At the r2SCAN+rVV10 level, tetrakis(dimethylamido)hafnium adsorbed on a full inhibitor layer of (3-aminopropyl)triethoxysilane (bound by APTES → SiC7H18NO2* + C2H5O*; 1.3 per nm²), less one molecule per cell, on clean (110) surface of tungsten (1.48 nm² supercell) (remark: the inhibitors move aside, over an unknown barrier) shows a nearest-neighbor distance from the molecule's Hf to surface W of 3.13 Å, a nearest-neighbor distance from the molecule's N to surface W of 2.24 Å, a z-position of the precursor Hf relative to the top heavy atom of the undisturbed layer of -1.7 Å and an adsorbate net charge from Bader analysis of -0.32 e.